* PtNi$_2$Ag$_3$O$_6$ (space group C2/m), neutral vacancy on the O sublattice (V$_\text{O}$) (site 1 of 2), 36-atom cell, chemical potentials of the pure elements: PBEsol defect formation energy 2.20 eV
* LaYPt2 (space group Amm2), (010) surface, 3.8 Å film: r2SCAN density of states within about 0.2 eV of the Fermi level 0.642 states/eV per atom
* Mg$_3$Nb$_6$O$_{11}$ (space group P$\bar{3}$m1), Cu-for-Mg substitution (Cu$_\text{Mg}$) (4-fold site), 1-in-6 replacement: r2SCAN lattice constant a 6.049 Å, lattice constant c 7.468 Å, mean distance from the doped site to its 4 nearest neighbours 2.042 Å, change in volume per atom 0.028 %
* L12 Pt$_3$In, Al-for-Pt substitution (Al$_\text{Pt}$), 1-in-24 replacement: HSE06 substitution energy -2.10 eV